Task: estimate the r2SCAN meta-GGA result for AlNNb2 (space group P6_3/mmc).
Answer: resistivity from phonons at 300 K (in the basal plane) 31.48 μΩ cm, resistivity from phonons at 300 K (along c) 38.19 μΩ cm, electron-phonon coupling constant λ 0.336 and electrons' mean free path at 300 K 7.306 nm

Q: What does r2SCAN meta-GGA give for AsGa2N (space group P3m1) ((0001) in-plane biaxial strain of +0.5%)?
A: The resistivity from phonons at 300 K (in the basal plane) is 41.58 μΩ cm, the resistivity from phonons at 300 K (along c) is 68.41 μΩ cm, the electron-phonon coupling constant λ is 0.244 and the electrons' mean free path at 300 K is 14.05 nm.

Q: What does GGA-PBEsol give for LaSnZn (space group P4/nmm) (in the unit cell of MgLaSn)?
A: The resistivity from phonons at 300 K (in the basal plane) is 87.83 μΩ cm, the resistivity from phonons at 300 K (along c) is 214.1 μΩ cm, the electron-phonon coupling constant λ is 0.920 and the electrons' mean free path at 300 K is 2.001 nm.

Task: estimate the r2SCAN meta-GGA result for Al5CuTi (space group P4/mmm).
Answer: resistivity from phonons at 300 K (in the basal plane) 19.11 μΩ cm, resistivity from phonons at 300 K (along c) 29.84 μΩ cm, electron-phonon coupling constant λ 0.533 and electrons' mean free path at 300 K 5.129 nm

Task: estimate the GGA-PBEsol result for B2Ni2Ta (space group I4/mmm) (in the unit cell of HfNi2B2).
Answer: resistivity from phonons at 300 K (in the basal plane) 26.99 μΩ cm, resistivity from phonons at 300 K (along c) 10.10 μΩ cm, electron-phonon coupling constant λ 0.373 and electrons' mean free path at 300 K 6.161 nm

Q: What does r2SCAN meta-GGA give for CuIr3 (space group P4/mmm)?
A: The resistivity from phonons at 300 K (in the basal plane) is 6.006 μΩ cm, the resistivity from phonons at 300 K (along c) is 6.589 μΩ cm, the electron-phonon coupling constant λ is 0.247 and the electrons' mean free path at 300 K is 11.26 nm.

Q: What does GGA-PBEsol give for hexagonal close-packed rhodium metal (pressure: 4 GPa)?
A: The resistivity from phonons at 300 K (in the basal plane) is 8.743 μΩ cm, the resistivity from phonons at 300 K (along c) is 5.712 μΩ cm, the electron-phonon coupling constant λ is 0.454 and the electrons' mean free path at 300 K is 5.723 nm.
Experimentally, Rh (Fm-3m) at ambient pressure has a resistivity of 4.3 μΩ cm (polycrystal, 273.2 K), a resistivity of 4.7 μΩ cm (293 K, pure, annealed) and an electron–phonon coupling constant of 0.27 (empirical, from tunnelling, Tc and specific heat).

Task: estimate the r2SCAN meta-GGA result for AgCuLi (space group P3m1) (in the unit cell of PdAgCu).
Answer: resistivity from phonons at 300 K (in the basal plane) 6.734 μΩ cm, resistivity from phonons at 300 K (along c) 17.40 μΩ cm, electron-phonon coupling constant λ 0.437 and electrons' mean free path at 300 K 10.91 nm

Task: estimate the r2SCAN meta-GGA result for RuSi2V5 (space group P-4m2) (in the unit cell of V5RuGe2).
Answer: resistivity from phonons at 300 K (in the basal plane) 68.18 μΩ cm, resistivity from phonons at 300 K (along c) 47.50 μΩ cm, electron-phonon coupling constant λ 0.457 and electrons' mean free path at 300 K 3.032 nm

Q: What does GGA-PBEsol give for AsAuC2Ti4 (space group P-6m2) (in the unit cell of Ti4AuAsN2)?
A: The resistivity from phonons at 300 K (in the basal plane) is 53.92 μΩ cm, the resistivity from phonons at 300 K (along c) is 65.06 μΩ cm, the electron-phonon coupling constant λ is 0.754 and the electrons' mean free path at 300 K is 3.067 nm.

Task: estimate the r2SCAN meta-GGA result for NbPt (space group P4/nmm).
Answer: resistivity from phonons at 300 K (in the basal plane) 12.82 μΩ cm, resistivity from phonons at 300 K (along c) 23.89 μΩ cm, electron-phonon coupling constant λ 0.420 and electrons' mean free path at 300 K 7.768 nm

Q: What does GGA-PBEsol give for C3Mo2Ta2 (space group R3m)?
A: The resistivity from phonons at 300 K (in the basal plane) is 33.08 μΩ cm, the resistivity from phonons at 300 K (along c) is 108.0 μΩ cm, the electron-phonon coupling constant λ is 0.616 and the electrons' mean free path at 300 K is 3.295 nm.